Simulation summary

With r2SCAN ΔSCF, we obtain for the F–Al complex (FO–AlY) in cubic yttrium oxide (No. 206) (charge +1, on the Y site with 6 O at 2.25 to 2.33 Å, atom: Y with 5 O at 2.21 to 2.41 Å and 1 F at 2.31 Å, 2.3 Å from the defect) (remark: such values missed their lab check, which had only other elements) a ΔE_B(Y 3d) relative to the same site in the perfect lattice of 0.68 eV, an Y 3d core-level shift with respect to the site-averaged pristine bulk value of 0.76 eV, an initial-state component of the yttrium 3d XPS chemical shift, referenced to the same crystallographic site in the defect-free host of 0.67 eV and a ΔE_B(Y 3d) due to final-state effects (vs. the same site in the pristine host) of 0.01 eV.